First-principles data

Task: estimate the LAK on r²SCAN geometries result for an O atom (of a hydroxyl; neighbours Zn at 2.01 Å (which has 4 O), Zn at 2.01 Å (4 O), Ga at 2.03 Å (5 O); H at 0.997 Å; 1.0 Å from the defect) at interstitial H (charge +1; as a hydroxyl; nearest metals Zn at 2.3 Å, Zn at 2.4 Å, Ga at 2.5 Å, Zn at 2.6 Å and Ga at 2.7 Å) in amorphous phase of In-Ga-Zn-O with 1:3:6 cation stoichiometry (remark: such values missed their lab check; a learned potential made the glass).
Answer: ¹⁷O NMR quadrupolar coupling parameter C_Q -4.50 MHz and electric-field-gradient (EFG) asymmetry η 0.40

Q: What does HSE06 on r²SCAN geometries give for an O atom (bonded to 3 In and 1 Ga at 1.97 to 2.20 Å) in amorphous oxide of In and Ga in the atomic ratio 3:1 (no defects, quench #5) (remark: such values missed their lab check; a learned potential made the glass)?
A: The ¹⁷O NMR quadrupolar coupling parameter C_Q is 1.58 MHz.

Task: estimate the DFT (r2SCAN) result for an O atom (bonded to 3 Ga; 2.76 Å from the defect) at an O vacancy holding one H (charge +1; as H on metal; the missing O was bonded to 3 Ga; nearest metals Ga at 2.0 Å, Ga at 2.1 Å, Ga at 2.2 Å, In at 3.5 Å and In at 3.7 Å) in amorphous In-Ga oxide (In:Ga = 1:5) (remark: such values missed their lab check; a learned potential made the glass).
Answer: ¹⁷O NMR quadrupolar coupling parameter C_Q 4.67 MHz and electric-field-gradient (EFG) asymmetry η 0.69

Q: What does DFT (r2SCAN) give for an O atom (bonded to 2 In and 2 Zn; 3.01 Å from the defect) at an O vacancy holding two H (charge 0; as two H on metals; the missing O was bonded to 2 In and 2 Zn; nearest metals In at 2.1 Å, Zn at 2.2 Å, Zn at 2.4 Å, In at 2.8 Å and Zn at 3.0 Å) in amorphous oxide of In and Zn in the atomic ratio 1:2 (remark: such values missed their lab check; a learned potential made the glass; includes a lasting rearrangement of the glass)?
A: The ¹⁷O NMR quadrupolar coupling parameter C_Q is 1.16 MHz and the electric-field-gradient (EFG) asymmetry η is 0.77.

Task: estimate the DFT (r2SCAN) result for an O atom (bonded to 1 Ga and 3 Zn; 3.11 Å from the defect) at an O vacancy holding one H (charge -1; as H on metal; the missing O was bonded to 4 Zn; nearest metals Zn at 1.8 Å, Zn at 1.8 Å, Zn at 2.0 Å, Zn at 2.2 Å and Ga at 3.1 Å) in amorphous oxide of Ga and Zn in the atomic ratio 1:2 (remark: such values missed their lab check; a learned potential made the glass; it may ionize in a larger cell; metals trap two of the electrons, and in HSE06 such forms are almost never as stable as charge +1).
Answer: ¹⁷O NMR quadrupolar coupling parameter C_Q 4.11 MHz and electric-field-gradient (EFG) asymmetry η 0.20

Task: estimate the LAK on r²SCAN geometries result for an O atom (bonded to 1 In, 1 Ga and 1 Zn; to 1 In, 2 Ga and 1 Zn without the defect; 2.88 Å from the defect) at interstitial H (charge -1; as a hydroxyl; nearest metals Ga at 2.4 Å, Ga at 2.8 Å, Zn at 2.8 Å, In at 2.9 Å and In at 3.1 Å) in amorphous In-Ga-Zn oxide (In:Ga:Zn = 2:3:1) (remark: such values missed their lab check; a learned potential made the glass; it may ionize in a larger cell; metals trap two of the electrons, and in HSE06 such forms are almost never as stable as charge +1; includes a lasting rearrangement of the glass).
Answer: ¹⁷O NMR quadrupolar coupling parameter C_Q 5.01 MHz

Q: What does DFT (r2SCAN) give for an O atom (bonded to 1 Ga and 3 Zn at 1.88 to 2.06 Å) in amorphous phase of In-Ga-Zn-O with 2:1:2 cation stoichiometry (no defects, quench #5) (remark: such values missed their lab check; a learned potential made the glass; the sign means little, as η is near 1)?
A: The ¹⁷O NMR quadrupolar coupling parameter C_Q is 3.04 MHz and the electric-field-gradient (EFG) asymmetry η is 0.95.

Task: estimate the DFT (r2SCAN) result for an O atom (neighbours Zn at 2.01 Å (which has 4 O), In at 2.11 Å (5 O), In at 2.11 Å (6 O); 2.48 Å from the defect) at an O vacancy with one H 3.8 Å away (charge -1; as H on metal; the missing O was bonded to 3 In and 1 Zn; the metals nearest to the vacant site are Zn at 1.8 Å, In at 1.8 Å, In at 2.2 Å, Zn at 2.9 Å and In at 3.2 Å) in amorphous oxide of In and Zn in the atomic ratio 2:1 (remark: such values missed their lab check; a learned potential made the glass; it may ionize in a larger cell; metals trap two of the electrons, and in HSE06 such forms are almost never as stable as charge +1; the sign means little, as η is near 1).
Answer: ¹⁷O NMR quadrupolar coupling parameter C_Q -3.82 MHz and electric-field-gradient (EFG) asymmetry η 0.95

Q: What does DFT (r2SCAN) give for an O atom (bonded to 3 In and 1 Ga at 2.01 to 2.37 Å) in amorphous oxide of In and Ga in the atomic ratio 2:1 (no defects, quench #4) (remark: such values missed their lab check; a learned potential made the glass)?
A: The ¹⁷O NMR quadrupolar coupling parameter C_Q is 1.99 MHz and the electric-field-gradient (EFG) asymmetry η is 0.65.

Q: What does HSE06 on r²SCAN geometries give for an O atom (bonded to 1 In and 2 Ga at 1.87 to 2.10 Å) in amorphous phase of In-Ga-Zn-O with 1:4:1 cation stoichiometry (no defects, quench #6) (remark: such values missed their lab check; a learned potential made the glass)?
A: The ¹⁷O NMR quadrupolar coupling parameter C_Q is 6.84 MHz.

Task: estimate the HSE06 on r²SCAN geometries result for an O atom (bonded to 4 In; 3.99 Å from the defect) at interstitial H (charge +1; as a hydroxyl; nearest metals In at 2.6 Å, In at 2.7 Å, In at 2.7 Å, In at 2.8 Å and In at 2.8 Å) in amorphous oxide of In and Zn in the atomic ratio 5:1 (remark: such values missed their lab check; a learned potential made the glass).
Answer: ¹⁷O NMR quadrupolar coupling parameter C_Q 4.72 MHz

Q: What does LAK on r²SCAN geometries give for an O atom (bonded to 2 In and 2 Zn; 2.64 Å from the defect) at an O vacancy (charge +2; the missing O was bonded to 1 In and 3 Zn; nearest metals Zn at 2.2 Å, In at 2.3 Å, Zn at 2.3 Å, Zn at 2.9 Å and Zn at 3.7 Å) in amorphous In-Ga-Zn oxide (In:Ga:Zn = 5:1:6) (remark: such values missed their lab check; a learned potential made the glass; includes a lasting rearrangement of the glass)?
A: The ¹⁷O NMR quadrupolar coupling parameter C_Q is 2.57 MHz.

Task: estimate the LAK on r²SCAN geometries result for an O atom (bonded to 3 In and 1 Zn; 3.13 Å from the defect) at an O vacancy with one H 2.9 Å away (charge -1; as H on metal; the missing O was bonded to 2 In, 1 Ga and 1 Zn; the metals nearest to the vacant site are In at 1.4 Å, Ga at 1.7 Å, In at 2.5 Å, Zn at 2.5 Å and In at 3.6 Å) in amorphous In-Ga-Zn oxide (In:Ga:Zn = 3:1:1) (remark: such values missed their lab check; a learned potential made the glass; metals trap two of the electrons, and in HSE06 such forms are almost never as stable as charge +1).
Answer: ¹⁷O NMR quadrupolar coupling parameter C_Q 2.37 MHz

Q: What does LAK on r²SCAN geometries give for an O atom (bonded to 3 Ga; 3.76 Å from the defect) at interstitial H (charge -1; as H on metal; nearest metals In at 1.8 Å, In at 2.0 Å, Ga at 2.7 Å, Ga at 2.9 Å and Ga at 3.0 Å) in amorphous oxide of In and Ga in the atomic ratio 1:2 (remark: such values missed their lab check; a learned potential made the glass; usually not the lowest form at this charge)?
A: The ¹⁷O NMR quadrupolar coupling parameter C_Q is 5.24 MHz.

Q: What does HSE06 on r²SCAN geometries give for an O atom (bonded to 2 Ga and 1 Zn; 3.80 Å from the defect) at an O vacancy with one H 2.4 Å away (charge -1; as H on metal; the missing O was bonded to 2 Ga and 1 Zn; the metals nearest to the vacant site are Ga at 1.5 Å, Zn at 1.7 Å, Ga at 2.1 Å, Ga at 2.6 Å and Ga at 2.9 Å) in amorphous Ga-Zn oxide (Ga:Zn = 5:1) (remark: such values missed their lab check; a learned potential made the glass; metals trap two of the electrons)?
A: The ¹⁷O NMR quadrupolar coupling parameter C_Q is 5.39 MHz.

Task: estimate the LAK on r²SCAN geometries result for an O atom (bonded to 2 In and 1 Ga; 2.25 Å from the defect) at an O vacancy holding two H (charge +2; as one H on metal and a hydroxyl; the missing O was bonded to 2 In, 1 Ga and 1 Zn; nearest metals In at 2.2 Å, Zn at 2.2 Å, In at 2.3 Å, Ga at 2.3 Å and In at 3.4 Å) in amorphous phase of In-Ga-Zn-O with 5:1:3 cation stoichiometry (remark: such values missed their lab check; a learned potential made the glass).
Answer: ¹⁷O NMR quadrupolar coupling parameter C_Q 4.54 MHz